First-principles data

formula, system, functional, remark, result
a free-standing (101) film of 8 cation layers cut from polar orthorhombic (Pca21) ZrO2, "polar axis c, with 3 HF taken up on each face per 37 Å² cell", one-shot HSE06 on r²SCAN+rVV10 orbitals and geometries, this method missed its lab check; it may have no barrier to the lower form; sensitive to the arrangement of H; only metastable; the k-mesh can miss a band edge, E_vac − E_VBM(bulk) at the positive polar surface 6.51 eV; E_vac − E_VBM(bulk) at the negative polar surface 8.72 eV
unsupported (001) nanosheet comprising 3 cationic layers of orthorhombic Pca21-HfO₂, "spontaneous polarization along c, (1×2) supercell, 1 O²⁻/52 Å² shifted from the − face to the + face", one-shot HSE06 on r²SCAN+rVV10 orbitals and geometries, this method missed its lab check; it may have no barrier to the lower form; only metastable; the k-mesh can miss a band edge, E_vac − E_VBM(bulk) at the positive polar surface 9.41 eV; E_vac − E_VBM(bulk) at the negative polar surface 8.64 eV
unsupported (011) nanosheet comprising 4 cationic layers of orthorhombic Pca21-Hf₀.₅Zr₀.₅O₂, "polar axis: c, ordering: alternate Hf and Zr planes, adsorbates per 37 Å²: 1 OH⁻ on positive face, 1 H⁺ on negative face", r²SCAN+rVV10, not checked against measurements; sensitive to the arrangement of H; the k-mesh can miss a band edge, ionization energy at the positive polar face 7.10 eV; ionisation energy at the polarisation's negative face 5.97 eV; electron affinity χ of the positively poled surface 2.93 eV; electron affinity χ of the negatively poled surface 1.79 eV; calculated energy band gap (counting any surface states) 4.17 eV